Formula & System & Method & Mean strain-clamped static permittivity, electronic plus ionic & εa at fixed strain (static, long axis) & εb at fixed strain (static) & Static relative permittivity εr along the polar c-axis at constant strain \\
\hline
Si/Ce co-substituted Pca2₁ Hf0.5Zr0.5O2 (Si on 3.12% of cation sites, Ce on 3.12% of cation sites) & fully relaxed, single Hf15Zr15SiCeO64 SQS & r2SCAN+rVV10 & 23.5 & 20.6 & 24.8 & 25.2 \\